Calculated properties

With HSE06, we obtain for La8Ga7SbO24 [P-1] a volume of 12.4 Å^3/atom.